First-principles data

- Ge2As2Te5 [P-3m1]: HSE06@PBE theoretical E_gap 0.5 eV
- PtNi [P-6m2]: LDA theoretical E_gap 0.0 eV; vs measured: Pt0.5Ni0.5 (alloy, disordered fcc, Fm-3m): band gap 0 eV (a metal, no gap)
- In3Ag2Au [Amm2], +2% [100] uniaxial strain, lateral dimensions fixed: LDA theoretical E_gap 0.0 eV
- ZrBr3 [P63/mcm], +2.4% (11-20) biaxial strain, out-of-plane dimension fixed: r2SCAN+D3(BJ) theoretical E_gap 0.0 eV
- Li2NbBiO6 [R-3]: HSE06@PBE theoretical E_gap 2.9 eV
- cubic VPbO3, ferromagnetic order: HSE03 theoretical E_gap 0.0 eV
- fcc Ni, +0.8% [001] uniaxial strain: PBEsol theoretical E_gap 0.0 eV; vs measured: unstrained Ni (Fm-3m): band gap 0 eV (a metal, no gap)
- InS [I4/mcm], +0.75% [001] uniaxial strain: PBE theoretical E_gap 0.3 eV; vs measured: unstrained InS (β, orthorhombic, Pnnm): band gap 2.07 eV (indirect)